Computed values

Crystal; Symmetry; Case; Functional; Result
cubic CoPt7; No. 225; manganese substituting for cobalt, 1 out of 4; PBEsol; energy of substitution -0.91 eV
ZnPS3; R-3; sheet, 4 layers; LDA; electron affinity 4.23 eV